InGa3N2As2 (11-20) surface [P3m1], 9.1-Å-thick slab by HSE06 (remark: doubtful: it includes the strain energy of another functional's geometry) → surface energy -0.3 J/m2
Zr2TiN2 (010) surface [C2/m], 9.2-Å-thick slab by r²SCAN+SOC (remark: doubtful: it includes the strain energy of another functional's geometry) → surface energy 1.7 J/m2
UNCl [P4/nmm], (100) surface, 15.3 Å film by MACE-MPA-0 (machine-learned potential) → surface energy 0.7 J/m2
GaAl4P2As3 (11-20) surface [R3m], 5.9-Å-thick slab by PET-OMAD-S (machine-learned potential) → surface energy 0.9 J/m2
Sr2Sn3O8 (110) surface [C2/m], 5.6-Å-thick slab by SevenNet-l3i5 (machine-learned potential) → surface energy 0.9 J/m2
VNi (001) surface [P4/nmm], 10.8-Å-thick slab by PBEsol → surface energy 3.5 J/m2
CsAuSe3 (001) surface [C2/c], 10.6-Å-thick slab by PBEsol → surface energy 0.1 J/m2
ZrIrP (10-10) surface [P-62m], 5.5-Å-thick slab by HSE06 (remark: doubtful: it includes the strain energy of another functional's geometry) → surface energy 2.3 J/m2
NiAg2Cu4 (11-20) surface [R3m], 5.3-Å-thick slab by EAM (force field) → surface energy 1.4 J/m2
CaMnRuGe2 (100) surface [I-4m2], 6.0-Å-thick slab by PBEsol → surface energy 1.7 J/m2
Y2RuCo [Fm-3m], (110) surface, 11.8 Å film by PBEsol → surface energy 1.7 J/m2
Cu2Sn3 (0001) surface [R-3c], 7.9-Å-thick slab by PET-OMat-S (machine-learned potential) → surface energy 0.8 J/m2
V2MoGe6 (001) surface [C222], 6.6-Å-thick slab by r2SCAN (remark: doubtful: it includes the strain energy of another functional's geometry) → surface energy 1.4 J/m2
MnNi3Ga (110) surface [C2/c], 7.8-Å-thick slab by HSE06 (remark: doubtful: it includes the strain energy of another functional's geometry) → surface energy 1.7 J/m2
In3Se4 [C2/m], (110) surface, 3.8 Å film by SCAN+rVV10 (remark: doubtful: it includes the strain energy of another functional's geometry) → surface energy 0.3 J/m2
CoPtSi [F-43m], (110) surface, 3.9 Å film by MACE-MPA-0 (machine-learned potential) → surface energy 1.7 J/m2
Sr2Ni3 [Cmce], (110) surface, 6.7 Å film by r2SCAN → surface energy 1.0 J/m2
InAlTe3 (001) surface [P21/c], 11.1-Å-thick slab by r2SCAN → surface energy 0.3 J/m2
Mg4Rh2PtAu (10-10) surface [R-3m], 5.1-Å-thick slab by r²SCAN+SOC (remark: doubtful: it includes the strain energy of another functional's geometry) → surface energy 1.7 J/m2
MgSc2Ni [P4/mmm], (110) surface, 4.5 Å film by r2SCAN → surface energy 1.2 J/m2
InGaPAs (010) surface [Pmm2], 10.2-Å-thick slab by HSE06 → surface energy 0.6 J/m2
Na5InO4 [Pmmn], (010) surface, 11.4 Å film by r²SCAN+rVV10 (remark: doubtful: it includes the strain energy of another functional's geometry) → surface energy 0.9 J/m2
Zr6PdTe2 (10-10) surface [P-62m], 13.3-Å-thick slab by HISS (remark: doubtful: it includes the strain energy of another functional's geometry) → surface energy 1.5 J/m2
La2RuFeSi4 (010) surface [Amm2], 4.2-Å-thick slab by PBEsol → surface energy 1.8 J/m2